| Compound | Symmetry | Theory | Magnetic moment [μB/atom] |
|---|---|---|---|
| NbK3Te3Se | Pnma | r2SCAN+rVV10 | 0.0 |
| Ni6Cs4Sb3As3 | P-6m2 | r2SCAN+rVV10 | 0.0 |
| LiLuGe | P-62m | r2SCAN | 0.0 |
| In2Pd2Mg | P-3m1 | r2SCAN | 0.0 |
| Cr2Tl3RbO8 | P2_1/m | r2SCAN+rVV10 | 0.0 |
| Zr2TiMoGe2 | Immm | r2SCAN | 0.0 |
| InCN2F | Pmmm | HSE06 | 0.0 |
| chalcopyrite BeSiAs2 | - | r2SCAN | 0.0 |
| LaAgTi2O6 | R3 | r2SCAN | 0.0 |
| Cd2NaSbTe | P3m1 | r2SCAN | 0.0 |
| Sn3Se2I2 | R-3m | optB86b-vdW | 0.0 |
| Al2Rh3Mg | P-3m1 | r2SCAN | 0.0 |
| BiOHF2 | Cc | r2SCAN | 0.0 |
| CaPbBi2 | P4/mmm | r2SCAN+rVV10 | 0.0 |
| CuGa5Se8 | P-42m | r2SCAN | 0.0 |
| Nb4Ag3RbO12 | C2/m | r2SCAN | 0.0 |